DFT results

I2 Sn1, atomically thin sheet
functional: WC
electron band mass: 0.27 mₑ

ordered Mg0.125Cd0.5Zn0.375O in Pm, uniaxially strained by +2.4% along [001]
functional: revTPSS
remark: doubtful: the gap is so narrow that the bands may be inverted
electron band mass: 0.07 mₑ

ordered Ga0.5Al0.5As0.25Sb0.75 in R3m
functional: PBEsol
remark: doubtful: the gap is so narrow that the bands may be inverted
electron band mass: 0.07 mₑ

Al1 N3 Sc2 in Immm, (001) biaxial strain, ε = -1.5%
functional: r2SCAN
electron band mass: 0.34 mₑ

Al2 Se3 in R3
functional: LDA
electron band mass: 0.17 mₑ

Ba2SrTi3O9 in Cmmm, -3.6% uniaxial strain along [010], other dimensions held
functional: PBE
electron band mass: 0.58 mₑ

t-ZrO2, (110) biaxial strain, ε = -2.4%
functional: revPBE
electron band mass: 0.77 mₑ

Al1 Ga1 In1 P3 in Cm
functional: rev-vdW-DF2
remark: doubtful
electron band mass: 0.12 mₑ

Ag2HBr in P4/nmm
functional: PBE+D3
electron band mass: 0.42 mₑ

O4 Sn1 Zr1 in C2
functional: PBEsol
electron band mass: 0.79 mₑ

ordered GaP0.5As0.5 in Pmn2_1, (001) biaxial strain, ε = +2%
functional: PBEsol+D3
electron band mass: 0.06 mₑ

ordered Rb0.5K0.5Br0.5I0.5 in P4/mmm, (001) biaxial strain, ε = +1.2%
functional: revPBE+D3
electron band mass: 0.40 mₑ

Ag1 Br5 Li4 in I4/mmm, pressure: 1 GPa
functional: PBE
electron band mass: 0.39 mₑ

SnBiSbTe4, sheet, +3% biaxial strain in its plane
functional: WC
electron band mass: 0.10 mₑ

YGa4BN6 in P3m1
functional: r2SCAN
electron band mass: 0.23 mₑ

Cl1 O4 Rb1 in F-43m, (001) biaxial strain, ε = -1.2%
functional: mBJ
electron band mass: 1.09 mₑ

Cd2 F6 Zn1 in P-3m1
functional: rSCAN
electron band mass: 0.40 mₑ

Zr3Cl4F2, sheet
functional: PW91
remark: doubtful
electron band mass: 0.96 mₑ

Cr1 I2 in P2_1, uniaxially strained by -2% along [100]
functional: PBE+D3(BJ)
remark: doubtful: the gap is so narrow that the bands may be inverted
electron band mass: 0.88 mₑ

Ba1 I1 N1 Sr1 in R3m
functional: PBEsol
electron band mass: 0.53 mₑ

O3 Sn1 Zn1 in C2/m
functional: PBEsol
electron band mass: 0.22 mₑ

ordered Mg0.5Zn0.5O in P4/mmm, uniaxially strained by +2% along [100]
functional: TPSS
electron band mass: 0.26 mₑ

ordered PbTi0.5Hf0.5O3 in Pmm2, (001) biaxial strain, ε = -3%
functional: LDA
remark: doubtful
electron band mass: 1.00 mₑ

Hf1 O6 Pb2 Sn1 in Pmm2
functional: PBEsol
electron band mass: 0.34 mₑ